| Compound | Symmetry | Case | Theory | Remark | Result |
|---|---|---|---|---|---|
| ferroelectric orthorhombic HfO₂ | - | complex formed by F replacing O and Ti replacing Hf, charge 0, spin 1/2, on the O site with 3 Hf at a mean 2.10 Å, about C1 symmetry, nucleus: Hf with 7 O at 2.04 to 2.23 Å, 3.33 Å from the atom with the most spin | r2SCAN on HSE06 geometries | the electron may be partly the host's own | atomic spin population (Voronoi partitioning) 0.004 electrons |
| diamond cubic Si | Fd-3m | Pt on Si's site next to Zn on Si's site, charge -1, spin 1/2, about Cs symmetry, nucleus: Si with 1 Pt at 2.32 Å and 3 Si at 2.35 to 2.39 Å, 2.32 Å from the atom with the most spin, mean of 2 alike | PBEsol on HSE06 geometries | sensitive to the k-mesh | atomic spin population (Voronoi partitioning) 0.028 electrons |
| 4H-SiC | - | complex formed by Sc replacing Si and a C self-interstitial, 4H polytype, charge -2, spin 1/2, on the quasi-cubic site of Si, about Cs symmetry, nucleus: Si with 4 C at 1.86 to 1.89 Å, 4.41 Å from the atom with the most spin, mean of 2 alike | HSE06 | - | atomic spin population (Voronoi partitioning) 0.009 electrons; s-orbital spin population in the atom's PAW sphere 0.001 electrons; integrated p spin density inside the atomic PAW sphere 0.004 electrons; integrated d spin density inside the atomic PAW sphere 0.001 electrons |
| α-Al2O3 | R-3c | N on O's site next to Zr on Al's site, charge +1, spin 1/2, about C1 symmetry, nucleus: Al with 5 O at 1.81 to 2.03 Å and 1 N at 1.93 Å, 1.93 Å from the atom with the most spin | r2SCAN on HSE06 geometries | - | atomic spin population (Voronoi partitioning) -0.002 electrons |